First-principles data

formula; theory; remark; result
lutetium contact on indium arsenide (110); r²SCAN with HSE06 band edges; "this method failed a lab check: a barrier's change between two contacts on one III–V crystal; this method failed a lab check: a barrier's change between two nitrides or other such compounds on Si or Ge"; "n-type Schottky barrier height -0.392 eV; p-type Schottky barrier height 0.641 eV"
zirconium ditelluride/monolayer hafnium disulfide junction; r²SCAN+rVV10 with HSE06 band edges; this method failed a lab check: a barrier's change between two contacts, against spectra; "n-type Schottky barrier height 0.293 eV; p-type Schottky barrier height 1.76 eV"
hexagonal NbAu2 (10-11) on top of cubic calcium oxide (100); r²SCAN+rVV10 with HSE06 band edges; this method failed a lab check: a barrier's change between two metals on one substrate; "n-type Schottky barrier height 2.09 eV; p-type Schottky barrier height 3.23 eV"
hexagonal titanium (0001) on top of trigonal lead metaantimonate (10-11); r²SCAN+rVV10 with HSE06 band edges; this method failed a lab check: a barrier's change between two metals on one substrate; "n-type Schottky barrier height 0.454 eV; p-type Schottky barrier height 2.76 eV"
hexagonal magnesium diboride (0001) on top of cubic strontium oxide (100); r²SCAN+rVV10 with HSE06 band edges; this method failed a lab check: a barrier's change between two metals on one substrate; "n-type Schottky barrier height 2.50 eV; p-type Schottky barrier height 2.27 eV"
Hf(0001) on Hf-ended SrHfO3(010) (orthorhombic perovskite structure); r²SCAN+rVV10 with HSE06 band edges; -; n-type Schottky barrier height 1.57 eV
cubic gold (111) on top of rhombohedral magnesium titanate (0001); r²SCAN+rVV10 with HSE06 band edges; this method failed a lab check: a barrier's change between two metals on one substrate; "n-type Schottky barrier height 2.75 eV; p-type Schottky barrier height 2.52 eV"
Pt(001) on LaGaO3(120) (orthorhombic perovskite structure); r²SCAN+rVV10 with HSE06 band edges; -; n-type Schottky barrier height 3.38 eV
cubic platinum (110) on top of tetragonal AlInP2 (100) [zincblende (110)]; r²SCAN+rVV10 with HSE06 band edges; this method failed a lab check: a barrier's change between two metals on one substrate; "n-type Schottky barrier height 1.20 eV; p-type Schottky barrier height 0.990 eV"
cubic nickel disilicide (110) on top of hexagonal zinc oxide (11-20), lattice match 3; r²SCAN+rVV10 with HSE06 band edges; this method failed a lab check: a barrier's change between two metals on one substrate; "n-type Schottky barrier height -0.225 eV; p-type Schottky barrier height 2.75 eV"
cubic cobalt (110) on top of cubic copper(I) iodide (110); r²SCAN+rVV10 with HSE06 band edges; this method failed a lab check: a barrier's change between two metals on one substrate; "n-type Schottky barrier height 1.19 eV; p-type Schottky barrier height 1.37 eV"
tungsten (111)/monolayer hafnium disulfide junction; r²SCAN+rVV10 with HSE06 band edges; "the sheet didn't stay whole; this method failed a lab check: a barrier's change between two contacts, against spectra"; "n-type Schottky barrier height 0.346 eV; p-type Schottky barrier height 1.71 eV"
hexagonal NbAu2 (11-20) on top of cubic beryllium telluride (110); r²SCAN+rVV10 with HSE06 band edges; this method failed a lab check: a barrier's change between two metals on one substrate; "n-type Schottky barrier height 1.35 eV; p-type Schottky barrier height 1.03 eV"
monoclinic CuAl (11-2) on top of cubic sodium bromide (100); r²SCAN+rVV10 with HSE06 band edges; this method failed a lab check: a barrier's change between two metals on one substrate; "n-type Schottky barrier height 1.83 eV; p-type Schottky barrier height 3.51 eV"
cubic iron (100) on top of cubic aluminum antimonide (100), lattice match 2; r²SCAN+rVV10 with HSE06 band edges; this method failed a lab check: a barrier's change between two metals on one substrate; "n-type Schottky barrier height 1.28 eV; p-type Schottky barrier height 0.271 eV"
cobalt disilicide (110)/monolayer WSi2N4 junction; r²SCAN+rVV10 with HSE06 band edges; this method failed a lab check: a barrier's change between two contacts, against spectra; "n-type Schottky barrier height 1.77 eV; p-type Schottky barrier height 0.922 eV"